Q: What does r2SCAN ΔSCF on r2SCAN+rVV10 geometries give for a surface Hf atom (bonded to 6 O, and to O of the adsorbate; 1.0 Å below the adsorbate-free surface's top heavy atom) beside intact adsorbed hexafluoroacetylacetone (enol) on hydroxylated (001) face of monoclinic-phase HfO2 bearing 7.6 bridging OH groups per square nanometer (surface coverage 0.95 nm⁻²) (remark: its lab check passed, but had no case like this; its calibration, in a metal, may not carry over; at best metastable, as a reacted form is lower; less sure for a transition metal in a compound)?
A: The binding energy Eb of the hafnium 4f7/2 level with respect to the vacuum level of the surface without adsorbates (calibrated to one measured line) is 21.38 eV.